Mg4Ga2N (I41/amd), neutral Mg vacancy (9-fold site), 28-atom cell / DFT-r2SCAN / DOS near EF (about ±0.4 eV) 0.241 states/eV per atom
CuNi₂Pt₄Co (P4mm), Pd on the Ni site (site 2 of 2), 5.56% Pd substitution / optPBE-vdW / DOS near EF (about ±0.4 eV) 1.226 states/eV per atom / spin polarization near the Fermi level -32.36 % / total magnetic moment per cell 39.29 Bohr magnetons / maximum local spin moment 1.884 Bohr magnetons
Cu₃NiCo₆ (P3m1), Mn on the Cu site (site 2 of 3), 8.33% Mn substitution / DFT-PBEsol / DOS near EF (about ±0.4 eV) 0.957 states/eV per atom / spin polarization near the Fermi level -51.69 % / total magnetic moment per cell 42.85 Bohr magnetons / maximum local spin moment 3.001 Bohr magnetons
Al₂Mo₅Ti (R-3m), Ga on the Al site, 1-in-8 replacement / DFT-PBEsol / DOS near EF (about ±0.4 eV) 1.104 states/eV per atom
Sn₄CuAu₃ (P-3m1) / SOGGA11 / DOS near EF (about ±0.4 eV) 0.349 states/eV per atom
Nb3Ir (Pm-3n), Ga substituting for Ir, 1 in 8 / WC / DOS near EF (about ±0.4 eV) 0.803 states/eV per atom
AlMg₃Co₆Si₂ (Immm) / MS0 / DOS near EF (about ±0.4 eV) 0.206 states/eV per atom / formation energy referenced to the Fm-3m phases of Co₂MgSi and Co₂MgAl -26.16 meV atom⁻¹
CaLaPd5As2 (P4/mmm), neutral As interstitial, 36-atom cell / r²SCAN+D3(BJ) / DOS near EF (about ±0.4 eV) 0.354 states/eV per atom
FeCr₇ (R-3m), Mn on the Fe site, 1-in-4 replacement / BEEF-vdW / DOS near EF (about ±0.4 eV) 0.968 states/eV per atom / spin polarization near the Fermi level 11.87 % / total magnetic moment per cell 5.782 Bohr magnetons / maximum local spin moment 1.651 Bohr magnetons
Hg₂Rh (P4/mmm) / DFT-HSE06 / DOS near EF (about ±0.4 eV) 0.286 states/eV per atom
Au₂Hf (I4/mmm), neutral Au vacancy, supercell of 27 atoms / DFT-r2SCAN / DOS near EF (about ±0.4 eV) 0.456 states/eV per atom
Ru₁₂Zr₂Si₇ (P-6), Na on the Zr site (18-fold site), 1-in-4 replacement / DFT-PBEsol / DOS near EF (about ±0.4 eV) 0.843 states/eV per atom